Computed values

* ordered MgSe0.5S0.5 (Fmm2, no. 42): GGA-PBEsol volume 31 Å³ per atom